PET-OMAD-S (machine-learned potential) gives monoclinic NaHSe (space group No. 9) (remark: without LO-TO splitting) a top zone-centre optical mode of 2257 1/cm.